formula; symmetry; theory; softest optical mode frequency at q = 0 (negative if unstable) [cm^-1]; lattice thermal conductivity at 300 K, averaged over x, y and z [W/mK]; κL perpendicular to c at 300 K [W/mK]; lattice thermal conductivity parallel to c (300 K) [W/mK]; κl,avg (300 K, no isotope scattering) [W/mK]
MgTl2O2; R-3m; rev-vdW-DF2; 35.07; 3.067; 4.063; 1.074; 3.074